{"formula": "GaN(0001)–Al2O3 interface structure", "case": "O atom (bonded to 3 Al at 1.81 to 1.85 Å; 2.6 Å from the defect's centre; 5.0 Å into the amorphous Al2O3 from the interface at the Ga face (0001) of GaN) at an O vacancy (charge +2; 3.6 Å into the amorphous Al2O3 from the interface at the Ga face (0001) of GaN) in a stack", "xc": "HSE06 ΔSCF", "remark": "atoms' shifts narrowly missed their lab check; one small model of the interface; the glass has partly ordered; includes a wider rearrangement of the stack", "O 1s chemical shift from the average binding energy in the bulk-like region of the amorphous Al2O3 in the absence of the defect [eV]": 0.97}